{"compound": "interstitial Mo solute atom in hydrogen-containing amorphous silicon nitride (SiN:H, 20% H)", "system": "charge +1, Fermi level at mid-gap, mean over cells' lowest sites", "method": "DFT-r2SCAN", "remark": "not checked against measurements; the glass is a bond-switching model", "formation energy in the Mo-rich limit (bulk Mo reference) [eV]": 2.49, "incorporation energy relative to an isolated Mo atom [eV]": -3.13}
{"compound": "Au", "space_group": "Fm-3m", "system": "Mo on Au's site", "method": "PBEsol on r2SCAN geometries", "remark": "not checked against measurements", "Mo defect formation energy (reference: elemental bulk Mo) [eV]": 1.22}